| Formula | Case | Theory | Remark | log10 uptake-rate ratio, Ru(0001) over SiO2, at 150 °C (lower bound) | log10 uptake-rate ratio, Ru(0001) over SiO2, at 250 °C (lower bound) | log10 uptake-rate ratio, Ru(0001) over SiO2, at 350 °C (lower bound) | Upper limit of log10 of the uptake rate on Ru(0001) over that on SiO2 at 150 °C | Upper limit of log10 of the uptake rate on Ru(0001) over that on SiO2 at 250 °C | Upper limit of log10 of the uptake rate on Ru(0001) over that on SiO2 at 350 °C |
|---|---|---|---|---|---|---|---|---|---|
| pristine Ru(0001) compared to a-SiO2 with a surface OH density of 4.1 per nm² | initial uptake of (1,3-cyclohexadiene)(methylcyclopentadienyl)iridium with no inhibitor, precursor at 10 Pa | transition-state theory on optB88-vdW//r2SCAN+rVV10 (no better than guessing on published processes) | r2SCAN+rVV10 missed its lab check on sticking probabilities; first steps on ideal surfaces, not a film's selectivity; one patch of a glass that a learned potential made; the limits are for a further step that takes 1 s or no time; the slab has a lower form; this approach missed its lab check on selectivity; uptake on Ru(0001) may be too high | 0.0 | 1.8 | 2.5 | 2.9 | 6.0 | 7.6 |